Formula, Space group, System, Theory, Volume per atom [Å3/atom]
SrCaSe4, Imma, -, DFT-PBEsol, 27.4
Ru6In5Sn, Cmmm, -1% biaxial strain in the (001) plane, DFT-PBEsol, 16.0